PBEsol run on indium sesquioxide (0001) surface [P3₁21, No. 152], 9.8 Å film finished: ⟨d_NN⟩ = 2.077 Å, film thickness measured between the outermost atomic centers = 9.748 Å, shortest nearest-neighbor distance = 1.977 Å
PBE run on Ti₂NbN₃ [I4/mmm, No. 139] finished: E_f = -1.5 eV per atom
PBE run on carbon, substitutional P in a sheet, 5.56% P finished: distance between the outermost atomic planes = 1.106 Å, mean distance between the dopant and its 3 nearest neighbours = 1.758 Å, relative change in area per atom = 2.472 %
LDA run on Sn₂S₃Se [P3m1, No. 156], Ti incorporated on the Sn sublattice (next to 6 S), under +1% of biaxial strain in the (0001) plane, 1 in 8 finished: substitution energy E_sub = -2.1 eV
r2SCAN run on Mg₅Au (10-10) surface [R32, No. 155], 9.3 Å film (remark: doubtful: it includes the strain energy of another functional's geometry) finished: specific surface energy = 0.7 J m⁻²
PBE run on corundum-type titanium sesquioxide finished: theoretical density = 4.535 g cm⁻³, ⟨d_NN⟩ = 2.021 Å, lattice parameter a = 5.101 Å, lattice constant c = 14.01 Å, mean interatomic distance between titanium and its 6 nearest neighbouring atoms = 2.050 Å [measured: density 4.6 g/cm³ (trigonal), a = 5.16, c = 13.57 Å]
PBE run on Ta3Nb2VAsP5 [Cm] (remark: doubtful: it includes the strain energy of another functional's geometry) finished: E_f = -0.9 eV per atom
PBE run on Pb₆S₅Se (100) surface [C2/m, No. 12], 6.4 Å film (remark: doubtful: the gap is so narrow that the bands may be crossed or inverted) finished: calculated smallest valence-to-conduction band gap at the same k-point = 0.391 eV
HSE06@PBE run on Ge₄Si (100) surface [C2/m, No. 12], 5.7 Å film, hydrogen-capped finished: ionization potential = 5.4 eV
r2SCAN+D3(BJ) run on delta-GaSe [P63mc], sheet, 4 layers finished: ionization potential = 5.5 eV [measured: GaSe (phase not stated): ionisation energy 5.4 eV]
PBE run on Hg₂Zn₃S₃Se₂ [Cm, No. 8] finished: volume per atom = 24 A^3/atom
PBEsol run on FeB-type lanthanum monosilicide [Pnma, No. 62] finished: E_f = -0.8 eV per atom [measured: formation enthalpy -130 kJ/mol, or -0.65 eV/atom (298 K)]
RPBE run on In3Ga3P5As [Cm], Zn substituting for In (next to 2 As and 2 P), 11.1% Zn finished: calculated maximum bandgap in the neighbourhood of the Fermi energy = 0.626 eV, calculated ε(lowest unoccupied) − ε(highest occupied) = 0.000 eV
WC run on Fe₇WNi₂ [Amm2, No. 38] (remark: doubtful: it includes the strain energy of another functional's geometry) finished: energy of mixing ΔE_mix (reference states: Fe₄Ni and W₄Ni, both in space group Fmmm) = 14.90 meV per atom
PET-OMat-S (machine-learned potential) run on Ba₂SrCo₃O₆ [C2, No. 5] finished: K_0 = 82 GPa
MS2 run on rutile GeO2 [P42/mnm], (001) surface, 4.4 Å film (remark: doubtful: it includes the strain energy of another functional's geometry) finished: specific surface energy = 2.5 J m⁻²